reaction MoF2* + H* → MoF* + HF* on Si-terminated tetragonal MoSi2(112) by optB88-vdW//rev-vdW-DF2 (remark: this method puts whole depositions too far uphill; the surface itself rearranges) => reaction energy with each species adsorbed separately 0.06 eV
Cu adatom on a pseudomorphic monolayer of Ir on Cu(111) by r2SCAN+rVV10 (remark: probably depends on the cell's size; the added element's arrangement is assumed) => nearest-neighbor Ir distance at the lowest-energy site 2.49 angstrom, elevation above the unadsorbed surface's outermost atom at the energetically lowest site 1.96 angstrom, Bader charge at the preferred adsorption site 0.37 e, absolute value of the Hirshfeld-projected spin moment on the adatom, most stable site 0.00 Bohr magnetons
gas-phase reaction TeHEt → TeH + Et by a collision-limit estimate on CCSD(T)//PBE0-D3(BJ) (remark: not checked against measurements; spin-orbit coupling is treated only roughly) => common logarithm of an upper bound on the high-pressure-limit rate constant in s⁻¹ at 200 °C -5.9, common logarithm of an upper bound on the high-pressure-limit rate constant in s⁻¹ at 300 °C -1.8, common logarithm of an upper bound on the high-pressure-limit rate constant in s⁻¹ at 400 °C 1.1
w-Ga0.75Sc0.25N:In with In at 2.08% of cation sites, zero stress, one Ga35Sc12InN48 special quasirandom structure (SQS), single-domain by r2SCAN+rVV10 (remark: not checked against measurements) => e33 piezoelectric coefficient 1.51 C/m2, e31 piezoelectric coefficient -0.53 C/m2, e15 piezoelectric coefficient -0.28 C/m2, e31,f -1.20 C/m2
ZrO2 (polar orthorhombic, No. 29) doped with Mg and Nb on 3.12% and 6.25% of the cation sites respectively, zero external stress, one Zr29Nb2MgO64 SQS supercell, one domain, index 1 for the long axis and 3 for the polar axis, pointing along P relative to fluorite by r2SCAN (remark: not checked against measurements) => e33 piezoelectric coefficient -1.57 C/m2, e31 piezoelectric coefficient -2.34 C/m2, e32 piezoelectric coefficient -2.03 C/m2, e15 piezoelectric coefficient -0.36 C/m2, e24 piezoelectric coefficient 0.77 C/m2
an isolated pair of neutral Co and Se atoms, lowest electronic state found, relative to the separate atoms by scalar-relativistic LDA (remark: not checked against measurements) => interatomic potential at 2 Å -4.824 eV
clean Ge-terminated Si(001)-(2×1), reaction GaCl(g) → GaCl* (adsorption of a growth species), 2.36 nm² supercell by HSE06-D3(BJ)//r2SCAN+rVV10 (remark: not checked against measurements) => energy of adsorption (negative when energetically favourable) -1.47 eV
Ru(acac)2(ad) + O(ad) → Ru(CH3C(O)CHC(CH2)O)(acac)(ad) + OH(ad) on the (10-11) face of ruthenium, acac: acetylacetonate by harmonic transition-state theory on RPBE//rev-vdW-DF2 => base-10 logarithm of the per-site forward rate constant in s⁻¹ at 200 °C and unit coverages -0.6, base-10 logarithm of the per-site forward rate constant in s⁻¹ at 300 °C and unit coverages 1.6, base-10 logarithm of the per-site forward rate constant in s⁻¹ at 400 °C and unit coverages 3.2, log10(k_rev/s⁻¹) at 300 °C, per site at unit coverages 4.3
SiC (P63mc), double Shockley stacking fault (6,2) on (0001), 4H polytype, Zhdanov numbers counted towards the Si face, under 2% tensile biaxial strain in the plane by HSE06 on r2SCAN geometries (remark: not checked against measurements) => fault energy per unit area -10.0 mJ/m²
individual In atom on an uncovered InP(110) substrate by rev-vdW-DF2 (remark: the same calculation in r2SCAN+rVV10 missed its lab check on barriers) => surface migration energy by the hopping mechanism, easiest direction 0.168 eV, activation energy for surface diffusion by hopping, second-lowest-barrier direction 0.498 eV
beta-Ga2O3 (C2/m), N in an interstitial position, total magnetization (μB): 1 for q = +4, 0 for q = +3 by HSE06 (remark: the same atoms are lower as another defect; such values missed their lab check) => 1D effective phonon energy ħΩ, charge +4, +4/+3 CCD 37 meV, Franck–Condon energy EFC in final charge state +3, from the ground-state geometry of initial charge state +4 2.04 eV, mean number of phonons emitted (Huang–Rhys factor) on relaxing in charge state +3 from the charge +4 geometry 41, 1D effective phonon energy ħΩ, charge +3, +4/+3 CCD 47 meV, 0 K emission peak width (FWHM) for capture of a CBM electron by the +4 charge state 0.68 eV
monoclinic (P21/c) HfO2 with Al on 6.25% of the cation sites and compensating vacancies on 1.56% of the O sites, with the dopants filling adjacent cation planes in turn, normal to the polar phase's c axis, stress-free, Hf30Al2O63 cell by r2SCAN+rVV10 => effective CN of Al 4.4, average first-shell bond length of Al 1.891 angstrom, effective CN of Hf 6.6, average first-shell bond length of Hf 2.120 angstrom, effective CN of O 3.3, average first-shell bond length of O 2.106 angstrom